Simulation summary

1. Mg1 O1, Sc–F complex (Sc_{Mg}–F_{O}): HSE binding energy (positive if they attract) (F_O(+1) + Sc_Mg(+1) → F_O–Sc_Mg(+2)) -0.72 eV, binding energy (positive if they attract) (F_O(+1) + Sc_Mg(0) → F_O–Sc_Mg(+1)) 0.02 eV, binding energy (positive if they attract) (F_O(+1) + Sc_Mg(0) + e⁻ → F_O–Sc_Mg(0)) 0.18 eV
2. β-Ga2O3, Ti–N complex (Ti_{Ga}–N_{O}): PBE0 (remark: N_O–Ti_Ga(+5) may not be converged; the host may rearrange around N_O–Ti_Ga(+5)) binding energy (positive if they attract) (N_O(+4) + Ti_Ga(+1) → N_O–Ti_Ga(+5)) -1.97 eV